Simulation summary

Task: estimate the r2SCAN result for Ti6GaC3 (P21/m).
Answer: modulus of rigidity (G) 82.0 GPa, Young's modulus 209 GPa, Poisson's ratio 0.27, mass density 4.97 g/cc, bulk modulus under hydrostatic loading 152 GPa and AU 0.71